Simulation summary

1. NiSbTe (001) surface in P213, 6.3 Å slab: DFT-r2SCAN work function φ 4.63 eV
2. HfCoAs (010) surface in Pnma, 9.4 Å slab: DFT-r2SCAN work function φ 4.25 eV
3. HfZr2Ti2N5 (010) surface in Immm, 8.9 Å slab: DFT-PBEsol work function φ 2.47 eV
4. YNi2Cu4, (101)-cut slab, about 8 Å thick, orientation given in the ordered crystal's axes, with silver in place of the outermost copper: HSE03 work function φ 4.41 eV
5. SrZn2 in P63/mmc, (10-10) surface, 15.0 Å film: SOGGA work function φ 2.42 eV
6. BaNi2Ga2 (100) surface in I4/mmm, 8.3 Å slab: DFT-HSE06 work function φ 3.19 eV
7. LaY2RhPd2Sn3 in Amm2, (010) surface, 6.5 Å film: DFT-PBEsol work function φ 3.36 eV
8. AuAgSn2 (001) surface in P21/m, 7.0 Å slab: DFT-HSE06 work function φ 3.98 eV
9. CoSe2 (001) surface in Fd-3m, 9.6 Å slab: DFT-PBEsol work function φ 5.21 eV
10. Ti3Ru2 in P4/mmm, (101) surface, 9.0 Å film: DFT-HSE06 work function φ 3.72 eV
11. BaAu2GaGe (100) surface in P4/nmm, 6.9 Å slab: DFT-r2SCAN work function φ 3.45 eV
12. CaLaSi2 in Cmcm, (001) surface, 6.6 Å film: BLYP work function φ 2.86 eV
13. Hf3Ru2Ni (110) surface in P4/mmm, 9.0 Å slab: DFT-PBEsol work function φ 4.31 eV
14. V11Ir (001) surface in Immm, 18.7 Å slab: vdW-DF-C09 work function φ 4.45 eV
15. Mn3Co5Ni2 (110) surface in P4/mmm, 5.2 Å slab: DFT-PBEsol (remark: not the ground state) work function φ 4.64 eV
16. Sc3MnC3 in Cmcm, (001) surface, 11.7 Å film: DFT-HSE06 work function φ 3.59 eV
17. Pd3AuSn6 (11-20) surface in R-3m, 8.8 Å slab: r2SCAN+SOC work function φ 4.53 eV
18. TiWB2 in Pmc21, (010) surface, 9.0 Å film: BLYP work function φ 4.18 eV
19. MnIr2Al4 (0001) surface in R-3m, 20.1 Å slab: rev-vdW-DF2 work function φ 4.32 eV
20. CoCuAl in P21/m, (100) surface, 11.5 Å film: DFT-PBEsol work function φ 4.48 eV
21. AuCuZn2 (100) surface in Pmmn, 4.4 Å slab: DFT-r2SCAN work function φ 4.63 eV
22. MgZr2, (10-11)-cut slab, approximately 14 Å thick, with Cd on the outermost Mg sites: DFT (LDA) work function φ 4.20 eV
23. Mg4PdZn2, (0001)-cut slab, ca. 7 Å thick, in the ordered crystal's own setting: optB88-vdW work function φ 3.57 eV
24. Y2CuO4 in Cmce, (110) surface, 12.3 Å film: DFT-PBEsol work function φ 4.75 eV